Simulation summary

DD-r2SCANH predicts that MgS3Zn2 [P3m1] (ε_biax = +1% in the (0001) plane) has a calculated smallest direct gap of 4.074 eV.
r²SCAN predicts that C2CsGaS6 [R-3] (remark: doubtful) has a mean electron mass of 0.62 m_e.
r²SCAN gives GaB4P4Sb [Imm2] a volume of 14 Å³/atom.
GGA-PBEsol predicts that SrCa5P3At3 [Cm] (at 3 GPa) has a calculated band gap of 1.4 eV.
GGA-PBEsol predicts that NdPt2 [Fd-3m] (remark: doubtful: the cell may not be fully relaxed) has a lattice constant a of 7.642 Å, a density of 15.91 g/cm³, a mean distance to the nearest neighbour of 2.857 Å and a mean distance from Pt to its 6 nearest neighbours of 2.702 Å. Measurements on NdPt2 (Fd-3m) find a = 7.694 Å (C15 Cu2Mg type).
r²SCAN gives Ba4CdTe5 [I4/mmm] (remark: without LO-TO splitting) a top optical phonon of 158 cm-1.
optPBE-vdW predicts that MoRhTa6 [Cmmm] has a density of states within about 0.2 eV of the Fermi level of 0.716 states/eV per atom.
TASK gives NbO6PbTa [Cm] a calculated band gap of 3.5 eV.